First-principles data

MgZn2O3 in P3m1, (0001) in-plane biaxial strain of -2% by GGA-PBEsol => energy relative to the unstrained cell 6.403 meV/atom, mean in-plane stress, positive in tension -4.386 GPa
Ni2Cu5 in C2/m, (001) in-plane biaxial strain of +1.2% by CHGNet 0.3.0 (machine-learned potential) => volume 11.5 Å³ per atom
α-elemental tantalum by SCAN => density of states within about 0.2 eV of the Fermi level 1.280 states/eV per atom, mean Fermi velocity 6.338 10⁵ m/s
Ru3IrO8 in C2/m, +1.5% biaxial strain in the (001) plane, other dimensions held by GGA-PBEsol => computed band gap 0.00 eV
SnGe3SeTe3 in Cm, (001) in-plane biaxial strain of +1% by SevenNet-0 (machine-learned potential) => energy relative to the unstrained cell 1.074 meV/atom, mean in-plane stress, positive in tension 0.585 GPa
AuSbPF in P3m1 by PBE+D3(BJ) => density of states within about 0.2 eV of the Fermi level 0.529 states/eV per atom, mean Fermi velocity 5.031 10⁵ m/s
Cu2AlGaO4 in P-3m1 by GGA-PBE => shear modulus (Hill average) 68.17 GPa, Young's modulus (Hill average) 178.9 GPa, elastic constant C11 248.2 GPa, elastic constant C12 77.68 GPa, elastic constant C13 89.51 GPa
Ti3VC2N2 in R-3m, uniaxial [0001] strain of +1.6% by GFN1-xTB (tight binding) => energy relative to the unstrained cell 2.467 meV/atom, uniaxial stress, positive in tension 4.867 GPa
SnSi2O6 in C222 by DFT-LDA (remark: doubtful) => hole mass (harmonic mean over directions) 2.015 m_e
ordered Cd0.875Zn0.125Se in P3m1 by PW91 => mean electron mass 0.07 electron masses
BiSbS3, atomically thin sheet by HSE => computed band gap 1.40 eV
BaSrHfZrO6 in F-43m by GGA-PBEsol (remark: doubtful: it includes the strain energy of another functional's geometry) => energy of formation -3.43 eV per atom